low-density a-InGaZnO4 (ρ = 5.24 g/cm³), O atom (neighbours Ga at 1.90 Å (which has 4 O), Ga at 1.93 Å (5 O), In at 2.06 Å (4 O); 2.32 Å from the defect) at an O vacancy (charge +2; the missing O was bonded to 1 In, 1 Ga and 1 Zn; nearest metals Ga at 2.1 Å, In at 2.4 Å, Zn at 2.4 Å, Zn at 2.8 Å and In at 3.2 Å), broadening = 1 eV, energy calibrated to expt. ZnO peak / r²SCAN with half a core hole (remark: not checked against measurements; a learned potential made the glass) / peak cross-section of the O K-edge absorption (1st of 2 peaks): 1.16 Mb / peak cross-section of the O K-edge absorption (2nd of 2 peaks): 1.00 Mb
(101) surface of α-cristobalite SiO2 with 4.9 Q³ silanols per nm², reaction O-SiHMe(OEt)* + H2O → O-SiHMe(OH)* + EtOH (co-reactant's ligand exchange; following O-H* + SiHMe(OEt)2 → O-SiHMe(OEt)* + EtOH; the grafted Si is bonded to one O of the surface), in-plane supercell area of 1.63 nm² / HSE06-D3(BJ)//r²SCAN+rVV10 with a ωB97M-V cluster correction (remark: r2SCAN+rVV10 missed its lab check on barriers; a higher saddle may lie on the way) / activation barrier (from the adsorbed state): 1.40 eV / transition-state energy (relative to the separated reactants): 0.64 eV / reverse barrier (from the adsorbed products): 1.37 eV
Nb (space group Im-3m), Be migration by the interstitial mechanism / optB86b-vdW on r²SCAN geometries (remark: not checked against measurements) / solution energy at the highest saddle (against bulk Be): 2.42 eV
ZrSiO4 (space group I41/amd), F on O's site next to a vacancy of Zr, charge 0, spin 1/2, about C1 symmetry, nucleus: O with 1 Si at 1.61 Å and 2 Zr at 2.14 to 2.28 Å, 2.71 Å from the atom with the most spin / HSE (remark: this charge is never the stable one) / principal ¹⁷O hyperfine value (smallest in size): 3.05 MHz / principal ¹⁷O hyperfine value (middle in size): 3.28 MHz / principal ¹⁷O hyperfine value (largest in size): -9.58 MHz / core-polarization part of the isotropic ¹⁷O hyperfine coupling: 3.26 MHz
3C-silicon carbide (space group F-43m), iron-for-silicon substitution (Fe_Si), 3C polytype, charge 0, spin 2, about C3v symmetry, nucleus: Si with 4 C at 1.88 to 1.90 Å, 3.09 Å from the atom with the most spin, mean of 3 alike / PBEsol on HSE06 geometries (remark: may be spin-contaminated) / net spin on the atom (in its Voronoi cell): 0.022 electrons
monoclinic ZrO2 (space group P21/c), Sc on Zr's site next to a vacancy of O, charge 0, spin 1/2, on the O site with 3 Zr at a mean 2.09 Å, about C1 symmetry, nucleus: Zr with 7 O at 2.06 to 2.27 Å, 3.4 Å from the atom with the most spin / r²SCAN on HSE06 geometries (remark: hardly checked against measurements for such a metal; much of the isotropic part may be the PAW potential's error; the isotropic part is numerically unsure by about 3 MHz; the orbital term is left out, and may be large; the isotropic part lacks core polarization; in a test radical the isotropic part was over 25% off the all-electron value) / isotropic ⁹¹Zr hyperfine coupling a: -7.69 MHz
amorphous InGaZnO_x (In/Ga/Zn molar ratio 3/1/1), O atom (bonded to 2 In, 1 Ga and 1 Zn; 3.71 Å from the defect) at interstitial H (charge -1; as a hydroxyl; nearest metals Zn at 2.4 Å, Zn at 2.7 Å, In at 2.7 Å, In at 2.9 Å and In at 2.9 Å) / r²SCAN (remark: not checked against measurements; a learned potential made the glass; metals trap two of the electrons, and in HSE06 such forms are almost never as stable as charge +1; includes a lasting rearrangement of the glass; without the cell's charged background, about 0.2 eV higher per unit of positive charge; with the core hole its sign may differ) / initial-state O 1s binding-energy shift (relative to its element's mean in the defect-free film): 0.41 eV / initial-state O 1s binding-energy shift (relative to the same atom without the defect): -0.23 eV
beta-silicon nitride, aluminum-for-silicon substitution (Al_Si), charge state 0, 1 unpaired electron, isotropic average / r²SCAN + T-matrix and Boltzmann transport (remark: this method missed its lab check; leaves out scattering by the defect's spin or reorientation; this method makes the pure crystal's conductivity far too high; sensitive to a small gap between the defect's levels) / lattice thermal conductivity at 300 K (1e17 defects/cm³): 205 W/(m K) / lattice thermal conductivity at 300 K (1e18 defects/cm³): 203 W/(m K) / lattice thermal conductivity at 300 K (1e19 defects/cm³): 187 W/(m K) / lattice thermal conductivity at 300 K (1e20 defects/cm³): 124 W/(m K) / lattice thermal conductivity at 300 K (1e21 defects/cm³): 51.2 W/(m K)
wurtzite AlN (space group P63mc), B on Al's site next to a vacancy of N, net spin 0 μB at charge +3 and 1 μB at charge +2 / DD-r²SCAN + one-dimensional multiphonon theory with HSE06 coupling (remark: the repulsion is overstated; such values missed their lab check badly, and real capture can be far faster) / direct multiphonon capture cross-section at 300 K (hole capture at charge +2): 5.3e-22 cm²
ordered Hf0.5Zr0.5O2 (space group Pc), defect pair of an yttrium-for-hafnium substitution and hydrogen in an interstitial position (Y_Hf–H_i), polar orthorhombic phase, Hf and Zr in alternate (001) planes, charge +1, spin 1/2, about C1 symmetry, nucleus: Zr with 7 O at 2.06 to 2.24 Å, 2.16 Å from the atom with the most spin / HSE (remark: the isotropic part is numerically unsure by about 3 MHz; the isotropic part lacks core polarization) / isotropic ⁹¹Zr hyperfine coupling a: 12.4 MHz
baddeleyite-type hafnium oxide, carbon in an interstitial position (C_i) / r²SCAN / Bader charge of the C atom (defect charge -2): -0.97 e
ordered AlSb0.5As0.5 (space group P-4m2), nickel in an interstitial position (Ni_i), chemically ordered alloy / HSE (remark: a lower state may be missing; this method missed its lab check on levels) / zero phonon line (electron capture at charge +1): 0.87 eV / relaxation energy (electron capture at charge +1): 0.21 eV / mean phonon energy (electron capture at charge +1): 36 meV / lower bound on the Huang Rhys factor (electron capture at charge +1): 5.9 / classical barrier to nonradiative capture (electron capture at charge +1): 0.50 eV / emission peak if radiative (electron capture at charge +1): 0.65 eV
β-gallium oxide (space group C2/m), defect pair of a beryllium-for-gallium substitution and a germanium-for-gallium substitution (Be_Ga–Ge_Ga), charge +1, spin 1/2, on the Ga site with 4 O at a mean 1.84 Å and the Ga site with 4 O at a mean 1.84 Å, about C1 symmetry, nucleus: Ga with 6 O at 1.91 to 2.12 Å, 2.12 Å from the atom with the most spin / PBEsol on HSE06 geometries (remark: the isotropic part lacks core polarization) / isotropic ⁶⁹Ga hyperfine coupling a: -47.5 MHz / axial ⁶⁹Ga hyperfine coupling b (A∥ = a + 2b): -0.87 MHz
ordered Ga0.125Al0.875N (space group Cm), potassium-for-aluminum substitution (K_Al), ordered-alloy cell, site 2a, N coordination number 4, mean interatomic distance to these N atoms 1.90 Å / DD-RSH-CAM / distance from the K atom to its nearest neighbour, N (charge +2): 2.34 Å / displacement of the K atom from the lattice site (charge +2): 0.02 Å / distance from the K atom to its nearest neighbour, N (charge +1): 2.33 Å / displacement of the K atom from the lattice site (charge +1): 0.09 Å / distance from the K atom to its nearest neighbour, N (charge 0): 2.31 Å / displacement of the K atom from the lattice site (charge 0): 0.16 Å
boron nitride (BN), N knock-on, hexagonal BN structure, bonded to 3 B, 192-atom cell at 0 K, at r2SCAN+rVV10's lattice, kicked about 3° off [0001], 88° from pointing at a bonded neighbour, on a line that passes 0.2 Å from the B atom 3.2 Å ahead, one trajectory after a recoil of 32.6 eV / RPBE on r²SCAN geometries (remark: not checked against measurements) / potential energy over the perfect crystal's (at the trajectory's highest frame): 23.12 eV
ditantalum nitride (Ta2N) (space group P-3m1), freestanding [2-1-10]-oriented nanowire, 0.81 nm in diameter,, 12-atom Ta8N4 repeat unit / r²SCAN (remark: magnetic here, unlike the bulk, perhaps spuriously) / largest atomic magnetic moment: 0.45 μB / lowest atomic magnetic moment (negative if opposed to the largest): -0.32 μB / net sum of the atomic magnetic moments (per 12-atom cell): 0.01 μB